Rb$_{2}$NbO$_{2}$(AsO$_{4}$) (space group P2$_{1}$/m, #11); r2SCAN meta-GGA; net magnetic moment μ: 0.00 μB per atom
KLiO (space group P4/nmm, #129); r2SCAN+U; net magnetic moment μ: 0.00 μB per atom
LiPtH (space group P4/mmm, #123); vdW-DF-cx; net magnetic moment μ: 0.00 μB per atom
MgHf$_{2}$OsIr$_{2}$ (space group P4/mmm, #123); r2SCAN meta-GGA; net magnetic moment μ: 0.00 μB per atom
CaIr$_{3}$B$_{2}$ (space group P6/mmm, #191); r2SCAN meta-GGA; net magnetic moment μ: 0.00 μB per atom
NaNiAs (space group P4/nmm, #129); DFT (PBEsol); net magnetic moment μ: 0.00 μB per atom
NiBe$_{4}$Ge (space group F-43m, #216); r2SCAN meta-GGA; net magnetic moment μ: 0.00 μB per atom
Cs$_{2}$Au (space group I4/mmm, #139); r2SCAN+rVV10; net magnetic moment μ: 0.00 μB per atom